Simulation summary

## Al$_{3}$Cr in I4/mmm, #139, W substitutional on Cr (WCr), on 1 of 8 sublattice sites
r²SCAN results
substitution energy E$_{sub}$: 0.26 eV

## antiferrodistortive TiSrO$_{3}$, Nb substitutional on Ti (NbTi), on 1 of 8 sublattice sites
r²SCAN results
substitution energy E$_{sub}$: 1.34 eV

## Fe$_{5}$Ge$_{3}$ in P6$_{3}$/mcm, #193, Al substitutional on Fe (AlFe) (8-fold site), on 1 of 20 sublattice sites
r²SCAN results
substitution energy E$_{sub}$: 0.68 eV

## AgPt$_{2}$Mn in P2/m, #10, Cu substitutional on Pt (CuPt), on 1 of 16 sublattice sites
PET-OMat-S (machine-learned potential) results
substitution energy E$_{sub}$: 0.51 eV

## Zn$_{3}$Hg$_{3}$Cd$_{2}$S$_{8}$ in P-4, #81, Al substitutional on Zn (AlZn) (site 1 of 2), on 1 of 6 sublattice sites
r²SCAN+D3(BJ)-ATM results
substitution energy E$_{sub}$: -0.13 eV

## Pt$_{5}$Rh$_{6}$Ta in Cmmm, #65, Au substitutional on Pt (AuPt) (site 2 of 3), on 1 of 15 sublattice sites
vdW-DF-C09 results
remark: doubtful: it includes the strain energy of another functional's geometry
substitution energy E$_{sub}$: 0.95 eV

## RuSc$_{2}$LiO$_{6}$ in P2$_{1}$/c, #14, Zr substitutional on Sc (ZrSc), on 1 of 8 sublattice sites
PBEsol results
remark: not the ground state
substitution energy E$_{sub}$: -0.75 eV

## Sn$_{2}$Pt$_{4}$YCa in P-6m2, #187, Ag substitutional on Pt (AgPt) (next to 3 Ca, 4 Pt, 3 Sn and 1 Y), on 1 of 16 sublattice sites
r²SCAN results
substitution energy E$_{sub}$: 0.96 eV

## Al$_{7}$Ag$_{2}$Y$_{3}$ in C2/m, #12, Zn substitutional on Al (ZnAl) (6-fold site), on 1 of 21 sublattice sites
r²SCAN results
substitution energy E$_{sub}$: 0.24 eV

## Ti$_{3}$B$_{4}$ in C2/m, #12, C substitutional on B (CB) (3-fold site), on 1 of 20 sublattice sites
r²SCAN results
substitution energy E$_{sub}$: 0.80 eV

## AlGaS$_{2}$Se in Cm, #8, Pb substitutional on Al (PbAl), on 1 of 6 sublattice sites
HSE06 results
substitution energy E$_{sub}$: 2.97 eV

## Cr$_{3}$N$_{2}$ in C2/m, #12, C substitutional on N (CN) (site 2 of 3), on 1 of 18 sublattice sites
r²SCAN results
substitution energy E$_{sub}$: 0.81 eV